BaPbHf2O6 (space group I4mm)
functional: r2SCAN
average electron effective mass: 0.44 mₑ

GaScO3 (space group R-3)
functional: SevenNet-0 (machine-learned potential)
mean atomic volume: 11.0 Å³ per atom

trigonal GaScBN₃ (space group P3m1, #156)
functional: PET-OMat-S (machine-learned potential)
mean atomic volume: 10.8 Å³ per atom

hexagonal Ti₃Bi (space group P6₃/mmc, #194), biaxial ε∥ = +2%, (0001) plane
functional: PBE
mean atomic volume: 19.3 Å³ per atom

half-Heusler zirconium nickel stannide (space group F-43m, #216)
functional: PBEsol
B0: 135 GPa

alpha-SnSe (space group Pnma), +1% uniaxial strain along [100]
functional: HSE06
remark: doubtful: the k-points may have missed a band edge, or a crossing of bands
calculated energy gap: 0.96 eV
expt.: unstrained SnSe (orthorhombic, Pnma): band gap 0.9 eV

Au3Cu3Sn5Bi (space group P3m1)
functional: PBEsol
mean density of states in a window of roughly ±0.4 eV centred on EF: 0.358 states/eV per atom

Bi3AsS3 (space group R3m)
functional: PBE
calculated energy gap: 1.05 eV